InGaZnO4 in a low-density amorphous state at 4.75 g/cm³, O atom (bonded to 2 Ga and 1 Zn; 3.76 Å from the defect) at interstitial H (charge -1; as a hydroxyl; nearest metals Zn at 2.5 Å, In at 2.7 Å, In at 2.7 Å, Ga at 2.9 Å and Ga at 3.6 Å) by r²SCAN (remark: such values missed their lab check; a learned potential made the glass; it may ionize in a larger cell; metals trap two of the electrons, and in HSE06 such forms are almost never as stable as charge +1) => ¹⁷O quadrupole coupling C_Q (eQV_zz/h) -4.58 MHz, ηQ 0.80